Calculated properties

compound, case, functional, remark, segregation energy from an interstitial site in bulk RuAl (negative if bound) (mean per solute atom) [eV]
asymmetric 52.2° Σ75 CSL boundary (3 -4 0)/(2 -11 10) decorated with fluorine in RuAl (structure type CsCl), "minimum-energy arrangement found, solute density 3.0 atoms nm⁻²", DFT-r2SCAN, "not checked against measurements; the solute changed the boundary's structure; counted from an added atom in the bulk, though it's lower there on a host's site", -3.79